Calculated properties

When the reaction O-SiH2(NEt2)* → O-SiH2(NHEt)* + CH2=CH2 (alkene elimination; following O-H* + SiH2(NEt2)2 → O-SiH2(NEt2)* + HNEt2; the grafted Si is bonded to one O of the surface) on silanol-terminated SiO2(101) in the α-cristobalite structure, αOH = 4.9 OH/nm² (single silanols only) (1.63 nm² cell) is calculated with RPBE//r2SCAN+rVV10 (remark: not checked against measurements), the energy barrier is 2.03 eV and the reverse activation energy from the adsorbed products is 1.39 eV.

When the etch step (*Ge)(*Si)(*SiH)SiH + HCl(g) → (*Ge)(*SiH)SiHCl + *SiH (HCl breaking the Si-Si back bond; Ge in place of one of the site's Si neighbours) on (2×1) Si(100) with H on every dimer atom, one each (1.18 nm² cell) is calculated with rev-vdW-DF2//r2SCAN+rVV10 (remark: r2SCAN+rVV10 missed its lab check on barriers; a higher saddle may lie on the way; other bonds change too), the activation energy Ea, referenced to the adsorbed state is 1.40 eV, the transition state energy with respect to the separated reactants is 1.23 eV, the activation barrier in the reverse direction is 1.47 eV and the highest overall barrier between any state and a later state on the energy profile is 1.40 eV.